Calculated properties

| formula | symmetry | theory | remark | result |
|---|---|---|---|---|
| RbCuSiTe$_{2}$Se | C222$_{1}$, #20 | r2SCAN+rVV10 | - | fractional area of the dominant set of symmetry-equivalent faces on the Wulff polyhedron 53 %; equilibrium morphology flatness 1.1 |
| La$_{6}$Th$_{2}$O$_{8}$Te$_{5}$ | I4/mmm, #139 | r²SCAN | - | fractional area of the dominant set of symmetry-equivalent faces on the Wulff polyhedron 85 %; equilibrium morphology flatness 10.56; elongation of the equilibrium crystal shape 1 |
| V$_{5}$O$_{9}$ | C2/m, #12 | r²SCAN | - | fractional area of the dominant set of symmetry-equivalent faces on the Wulff polyhedron 28 %; elongation of the equilibrium crystal shape 1.02; energy of formation of a 5 nm nanocrystal -2.460 eV/atom |
| TlCoFe2Te3 | P21/m, monoclinic | r²SCAN | 57% if the elements aren't told apart | fractional area of the dominant set of symmetry-equivalent faces on the Wulff polyhedron 21 % |
| Ti19AsS36 | P-3m1 | r²SCAN | - | fractional area of the dominant set of symmetry-equivalent faces on the Wulff polyhedron 70 %; equilibrium morphology flatness 7.2; elongation of the equilibrium crystal shape 1; energy of formation of a 5 nm nanocrystal -1.432 eV/atom |
| BaNi$_{3}$Co$_{2}$O$_{10}$ | C2/m, #12 | r2SCAN+U+rVV10 | - | fractional area of the dominant set of symmetry-equivalent faces on the Wulff polyhedron 46 %; equilibrium morphology flatness 2.14 |
| TiW$_{2}$Si$_{3}$O$_{14}$ | C2, #5 | r²SCAN | - | fractional area of the dominant set of symmetry-equivalent faces on the Wulff polyhedron 83 % |
| UReB$_{4}$ | P2/m, #10 | r²SCAN | 42% if the elements aren't told apart | fractional area of the dominant set of symmetry-equivalent faces on the Wulff polyhedron 27 % |
| KIn3Ga2O8 | R-3m | r²SCAN | with most of the surface rearranged | fractional area of the dominant set of symmetry-equivalent faces on the Wulff polyhedron 36 %; elongation of the equilibrium crystal shape 1 |
| CsLiMg3(BF4)8 | P-1 | r²SCAN | - | fractional area of the dominant set of symmetry-equivalent faces on the Wulff polyhedron 56 %; equilibrium morphology flatness 2.19; elongation of the equilibrium crystal shape 1.16; energy of formation of a 5 nm nanocrystal -3.250 eV/atom |
| SnSiO$_{3}$ | P2/c, #13 | PBEsol | with most of the surface rearranged | fractional area of the dominant set of symmetry-equivalent faces on the Wulff polyhedron 30 %; equilibrium morphology flatness 1.1; particle sphericity from the Wulff construction 0.89 |
| TlTaNb$_{12}$O$_{33}$ | Pmmm, #47 | r²SCAN | - | fractional area of the dominant set of symmetry-equivalent faces on the Wulff polyhedron 81 %; equilibrium morphology flatness 8.04 |
| K$_{2}$MgSiS$_{4}$ | Fddd, #70 | r2SCAN+rVV10 | - | fractional area of the dominant set of symmetry-equivalent faces on the Wulff polyhedron 50 %; equilibrium morphology flatness 1.11; particle sphericity from the Wulff construction 0.80; energy of formation of a 5 nm nanocrystal -1.310 eV/atom |
| KTi4O3N2 | R-3m, rhombohedral | r2SCAN+rVV10 | - | fractional area of the dominant set of symmetry-equivalent faces on the Wulff polyhedron 44 %; elongation of the equilibrium crystal shape 1; particle sphericity from the Wulff construction 0.78; energy of formation of a 5 nm nanocrystal -2.342 eV/atom |
| NaLi$_{2}$VSi$_{4}$O$_{12}$ | P$\bar{1}$, #2 | r²SCAN | - | fractional area of the dominant set of symmetry-equivalent faces on the Wulff polyhedron 81 % |
| AgPt$_{5}$F$_{28}$ | P$\bar{1}$, #2 | r²SCAN | - | fractional area of the dominant set of symmetry-equivalent faces on the Wulff polyhedron 35 %; elongation of the equilibrium crystal shape 1.45 |